Simulation summary

We ran GFN1-xTB (tight binding) on hexagonal Co3Si [P63/mmc] (-2.4% uniaxial strain along [0001]) and found that its minimum optical phonon frequency ω_min at the Γ point (imaginary modes negative) is 87.41 cm-1. When tetragonal V2Pd [P4/nmm] (at 2 GPa) is calculated with DFT-PBEsol, the minimum optical phonon frequency ω_min at the Γ point (imaginary modes negative) is 90.62 cm-1. When L12 Fe3Ge (-1.6% biaxial strain in the (001) plane) is calculated with SevenNet-l3i5 (machine-learned potential), the minimum optical phonon frequency ω_min at the Γ point (imaginary modes negative) is 113.6 cm-1. When monoclinic Cu2PbO2 [C2/c] is calculated with DFT-r2SCAN, the minimum optical phonon frequency ω_min at the Γ point (imaginary modes negative) is 31.09 cm-1. We ran DFT-r2SCAN on tetragonal Ag2ZnPbTe4 [I-42m] and found that its minimum optical phonon frequency ω_min at the Γ point (imaginary modes negative) is 32.20 cm-1. When cubic Fr2PdH6 [Fm-3m] (at 3 GPa) is calculated with DFT-r2SCAN, the minimum optical phonon frequency ω_min at the Γ point (imaginary modes negative) is 55.90 cm-1, the one-third of the trace of the high-frequency dielectric tensor is 3.063, the static refractive index n(0) averaged over directions is 1.750 and the n_e − n_o is 0.000. When orthorhombic PbCdTe2 [Pmc21] is calculated with PET-OMat-S (machine-learned potential), the minimum optical phonon frequency ω_min at the Γ point (imaginary modes negative) is 15.38 cm-1. We ran MACE-MPA-0 (machine-learned potential) on V7Rh [Im-3m] and found that its minimum optical phonon frequency ω_min at the Γ point (imaginary modes negative) is 137.5 cm-1.